DFT results

Q: What does r²SCAN+rVV10 give for the reaction O-H* + HfCp(OMe)3 → O-Hf(C5H5)(OMe)2* + MeOH (HfCp(OMe)3 = (cyclopentadienyl)trimethoxohafnium) at a full inhibitor layer of (dimethylamino)trimethylsilane (bound by SiMe3(NMe2) + H* → SiC3H9* + C2H7N; 2.5 per nm²) on amorphous HfO2 with 6.7 OH per nm² (1.19 nm² cell) (remark: one patch of a glass that a learned potential made)?
A: The smaller reactive H-O separation at the transition state is 1.10 angstrom, the larger reactive H-O separation at the transition state is 1.31 angstrom, the smaller reactive Hf-O separation at the transition state is 2.08 angstrom and the larger reactive Hf-O separation at the transition state is 2.62 angstrom.

Task: estimate the optB88-vdW//r²SCAN+rVV10 result for the reaction F* + MoOCl4 → Cl* + MoOFCl3 on F-terminated TiN(111) (a full F monolayer on the sites of the next N layer) (simulation cell cross-section 0.93 nm²) (remark: r2SCAN+rVV10 missed its lab check on barriers; a lower path may exist; a structure isn't fully relaxed; includes a rearrangement of the surface; its electronic state is in doubt; other bonds change too; the path was followed in a higher electronic state; the saddle may be that of another motion).
Answer: E<sub>TS</sub> − E<sub>IS</sub>, with the adsorbed state as initial state (IS) 0.38 eV

Task: estimate the transition-state theory on optB88-vdW//r²SCAN+rVV10 result for RuO4 adsorbed on a full inhibitor layer of isopropanol (bound by iPrOH → C3H7O* + ½ H2; 3.4 per nm²) on bare Cu(111) (1.48 nm² cell) (remark: not checked against measurements; the inhibitors move aside, over an unknown barrier; with estimated vibrations).
Answer: activation energy for molecular desorption from the Arrhenius equation at 250 °C 2.77 eV, log10 of the rate coefficient for molecular desorption in s⁻¹ at 150 °C -16.0, log10 of the rate coefficient for molecular desorption in s⁻¹ at 250 °C -9.7 and log10 of the rate coefficient for molecular desorption in s⁻¹ at 350 °C -5.4

Task: estimate the transition-state theory on optB88-vdW//r²SCAN+rVV10 result for the reaction C4H12NSi* + NH3 → C4H14N2Si + H* at a full inhibitor layer of bis(dimethylamino)dimethylsilane (bound by SiMe2(NMe2)2 → SiC4H12N* + C2H6N*; 1.3 per nm²) on clean distorted cubic-phase TaN(100) (1.54 nm² surface unit cell, gas-phase pressure of 10 Pa) (remark: r2SCAN+rVV10 missed its lab check on layers' densities and losses; from a constrained structure, not a true saddle; its electronic state is in doubt; the ideal slab's distortion is peculiar to this cell; with estimated vibrations).
Answer: log10 of the fraction of impinging molecules that react at 250 °C -19.4

Task: estimate the r²SCAN+rVV10 result for the reaction Ru(tmm)(CO)3 → C7H5O3Ru* + H* (by C-H scission; Ru(tmm)(CO)3 = tricarbonyl(trimethylenemethane)ruthenium) at a full inhibitor layer of phenylphosphonic acid (bound by PhPO3H2 → PC6H6O3* + ½ H2; 1.9 per nm²) on bare Ru(0001) surface (simulation cell cross-section 1.57 nm²) (remark: not checked against measurements; the inhibitors move aside, over an unknown barrier).
Answer: final-state energy with products adsorbed, relative to reactants at infinite separation 0.57 eV

Q: What does rev-vdW-DF2//r²SCAN+rVV10 give for H2O adsorbed on a full inhibitor layer of trimethoxy(phenyl)silane (bound by SiPh(OMe)3 → SiC9H13O3* + ½ H2; 1.3 per nm²) on bare W(110) surface (simulation cell cross-section 1.48 nm²) (remark: r2SCAN+rVV10 missed its lab check on layers' densities and losses; includes a rearrangement of the surface; some of the layer's molecules broke further as it was packed)?
A: The molecular E<sub>ads</sub>, negative for exothermic adsorption is -0.79 eV.

Q: What does ωB97M-V//r²SCAN+rVV10 give for dicarbonyl(methylcyclopentadienyl)(nitrosyl)molybdenum adsorbed on a full inhibitor layer of bis(dimethylamino)dimethylsilane (bound by SiMe2(NMe2)2 + H* → SiC4H12N* + C2H7N; 2.1 per nm²) on amorphous SiO2 with 4.1 OH per nm² (1.45 nm² cell) (remark: not checked against measurements; one patch of a glass that a learned potential made; the slab has a lower form)?
A: The molecular E<sub>ads</sub>, negative for exothermic adsorption is -0.85 eV.

Task: estimate the HSE06-D3(BJ)//r²SCAN+rVV10 result for the reaction O-H* + Ru(EtCp)2 → O-Ru(EtCp)* + EtCpH (Ru(EtCp)2 = bis(ethylcyclopentadienyl)ruthenium) at a full inhibitor layer of (dimethylamino)trimethylsilane (bound by SiMe3(NMe2) + H* → SiC3H9* + C2H7N; 2.8 per nm²), less one molecule per cell, on wurtzite CoO(0001) with 5.7 bridging OH per nm² (a model of native cobalt oxide) (simulation cell cross-section 1.40 nm²) (remark: not checked against measurements).
Answer: transition-state energy relative to the separated reactants 2.03 eV, E<sub>TS</sub> − E<sub>IS</sub>, with the adsorbed state as initial state (IS) 3.09 eV, shift of the transition-state energy by the inhibitor, inhibited less uninhibited surface, each at its best site 0.85 eV, final-state energy with products adsorbed, relative to reactants at infinite separation 1.27 eV and reaction energy from the separated reactants to the separated products 1.65 eV

Q: What does transition-state theory on HSE06-D3(BJ)//r²SCAN+rVV10 give for the reaction Ru(EtCp)2 → Ru(EtCp)* + EtCp* (Ru(EtCp)2 = bis(ethylcyclopentadienyl)ruthenium) at a full inhibitor layer of aniline (bound by aniline + OH* → C6H6N* + H2O; 4.9 per nm²), less one molecule per cell, on hydroxylated (0001) surface of wurtzite ZnO with 5.6 bridging OH groups per nm² (1.44 nm² surface unit cell, gas-phase pressure of 10 Pa) (remark: not checked against measurements; a structure isn't fully relaxed; a surface atom is drawn up, over an unknown barrier; from a constrained structure, not a true saddle; the polar slab has an unscreened field; with estimated vibrations)?
A: The base-10 logarithm of the unimolecular rate constant from the adsorbed state in s⁻¹ at 250 °C is -74.7.

Q: What does transition-state theory on optB88-vdW//r²SCAN+rVV10 give for the reaction N-H* + MoCl5 → N-MoCl4* + HCl at a full inhibitor layer of butyltrihydroxysilane (bound by Si(nBu)(OH)3 + NH2* → SiC4H11O3* + NH3; 3.4 per nm²) on amorphous Si<sub>3</sub>N<sub>4</sub>, surface groups: 4.3 NH<sub>2</sub>/nm² + 4.3 NH/nm² (1.16 nm² surface unit cell, gas-phase pressure of 10 Pa) (remark: not checked against measurements; a higher saddle may lie on the way; from a constrained structure, not a true saddle; its edge-sharing tetrahedra may be unusually reactive; its electronic state is in doubt; one patch of a glass that a learned potential made; the slab has a lower form; with estimated vibrations)?
A: The base-10 logarithm of the unimolecular rate constant from the adsorbed state in s⁻¹ at 400 °C is -12.0.

Task: estimate the r²SCAN+rVV10 result for the reaction Ge-H* + MoOCl4 → Ge-MoOCl3* + HCl on Ge(100)-(2×1), with one H on each dimer atom (1.28 nm² cell) (remark: this method missed its lab check on barriers; an electron probably moves on adsorption; the path was followed in a higher electronic state).
Answer: E<sub>TS</sub> − E<sub>IS</sub>, with the adsorbed state as initial state (IS) 1.00 eV

Task: estimate the transition-state theory on r²SCAN+rVV10 result for the reaction O-H* + MoCl5 → O-MoCl4* + HCl at a full inhibitor layer of (dimethylamino)trimethylsilane (bound by SiMe3(NMe2) + H* → SiC3H9* + C2H7N; 2.7 per nm²) on a-MoO<sub>3</sub> surface (4.1 OH nm⁻²) representing the native oxide of molybdenum (1.46 nm² surface unit cell, gas-phase pressure of 10 Pa) (remark: not checked against measurements; a product has no bond to the surface, and might desorb; a surface atom is drawn up, over an unknown barrier; an electron may have moved between the precursor and the surface; from a constrained structure, not a true saddle; its electronic state is in doubt; may be too low, as electrons probably enter the slab's coarsely sampled conduction band; one patch of a glass that a learned potential made; the true top may be higher; with estimated vibrations).
Answer: log10 of the site-normalized net reaction rate in s⁻¹ at 250 °C, with competing channels neglected 3.1, log10 of the site-normalized net reaction rate in s⁻¹ at 400 °C, with competing channels neglected 2.3 and log10 of the site-normalized net reaction rate in s⁻¹ at 550 °C, with competing channels neglected 1.9

Q: What does optB88-vdW//r²SCAN+rVV10 give for the reaction Hf(NMe2)4 → Hf(NMe2)3* + NMe2* (Hf(NMe2)4 = tetrakis(dimethylamido)hafnium) at a full inhibitor layer of pyridine (bound by pyridine → C5H4N* + ½ H2; 4.2 per nm²) on bare Pt(111) (1.67 nm² cell) (remark: not checked against measurements; from a constrained structure, not a true saddle)?
A: The transition-state energy relative to the separated reactants is 2.59 eV, the E<sub>TS</sub> − E<sub>IS</sub>, with the adsorbed state as initial state (IS) is 3.46 eV and the shift of the transition-state energy by the inhibitor, inhibited less uninhibited surface, each at its best site is 5.26 eV.

Task: estimate the transition-state theory on r²SCAN+rVV10 result for the reaction O-[C4H12NSi]* + HfCl4 → O-HfCl3* + [C4H12NSi]Cl at a full inhibitor layer of bis(dimethylamino)dimethylsilane (bound by SiMe2(NMe2)2 + H* → SiC4H12N* + C2H7N; 1.4 per nm²), less one molecule per cell, on Cu<sub>2</sub>O(100) with bridging OH at an areal density of 5.6/nm², standing in for copper's native oxide (1.43 nm² surface unit cell, gas-phase pressure of 10 Pa) (remark: not checked against measurements; with estimated vibrations).
Answer: base-10 logarithm of the unimolecular rate constant from the adsorbed state in s⁻¹ at 250 °C -6.2

Task: estimate the transition-state theory on optB88-vdW//r²SCAN+rVV10 result for bis(acetylacetonato)dioxomolybdenum adsorbed on a full inhibitor layer of aniline (bound by aniline + OH* → C6H6N* + H2O; 4.5 per nm²) on amorphous Al<sub>2</sub>O<sub>3</sub> surface bearing 7.2 OH groups per nm² (simulation cell cross-section 1.11 nm²) (remark: not checked against measurements; crowded by its periodic images; one patch of a glass that a learned potential made; the slab has a lower form; with estimated vibrations).
Answer: activation energy for molecular desorption from the Arrhenius equation at 250 °C 0.95 eV, log10 of the rate coefficient for molecular desorption in s⁻¹ at 150 °C 7.2, log10 of the rate coefficient for molecular desorption in s⁻¹ at 250 °C 9.4 and log10 of the rate coefficient for molecular desorption in s⁻¹ at 350 °C 10.8

Q: What does optB88-vdW//r²SCAN+rVV10 give for bis(ethylbenzene)molybdenum adsorbed on bare Co(0001) surface (simulation cell cross-section 1.47 nm²) (remark: not checked against measurements; a structure isn't fully relaxed; the adsorbed molecule has a nearly broken bond)?
A: The molecular E<sub>ads</sub>, negative for exothermic adsorption is -1.77 eV.